First-principles data

| formula | space group | system | theory | remark | result |
|---|---|---|---|---|---|
| hexagonal Zr5NiGe3 | P63/mcm | (0001) slab, nonmagnetic calculation | r2SCAN meta-GGA | - | γ_surf 1.7 J/m² |
| monoclinic Y6SbS4 | C2/m | - | r2SCAN meta-GGA | - | shear modulus of elasticity 45 GPa; elastic modulus 114 GPa |
| trigonal BiGeTe3 | P-31m | - | r2SCAN+D4 | - | crystal density 6.40 g/cm³; E_hull (compound itself excluded from the hull) -33 meV per atom |
| orthorhombic Ti4NiSi4 | Pnma | - | r2SCAN meta-GGA | - | shear modulus of elasticity 108 GPa; elastic modulus 265 GPa |
| monoclinic Be2Sn2SbP3 | C2 | - | HSE06 hybrid DFT | - | calculated Eg^dir 1.13 eV; calculated band gap including spin-orbit coupling 0.93 eV |
| monoclinic Ga4SnO8 | C2/m | F_i | the study of a defect (r2SCAN, against HSE06's band edges) | - | ΔHf of the defect at EF = E_VBM + Eg/2 in its most favorable growth limit 2.42 eV; midgap interstitial formation energy E_form relative to the elemental phase -0.27 eV |
| NaTaS2 | P63/mmc | - | r2SCAN meta-GGA | - | shallow-donor binding energy in the hydrogenic effective-mass approximation 59.0 meV; donor Bohr radius 10.7 Å; effective static dielectric constant seen by a point charge 11.3 |
| GaGeTe | R-3m | - | G0W0@r2SCAN (with r2SCAN's spin-orbit coupling added) | - | calculated lowest direct G₀W₀ quasiparticle gap including SOC 1.05 eV; calculated direct QP gap minus fundamental QP gap (G_0W_0, SOC included) 0.00 eV |
| Li2NiO2 | P-3m1 | (0001) surface | r2SCAN+U | - | γ_surf 0.5 J/m² |
| trigonal ZnHfN2 | P3m1 | - | a search for hops corrected in HSE06 (with a learned potential, which alone relaxed some or all structures) | - | Em (Cu_i, lowest-barrier path, HSE06) 0.775 eV |
| triclinic SrY7Cr8Te8O48 | P-1 | - | r2SCAN+U | the magnetic order is undecided | magnetization M 0.2 μB per atom |
| hexagonal CaIn2 | P63/mmc | (10-12) slab | r2SCAN+rVV10 | - | vacuum work function 3.5 eV |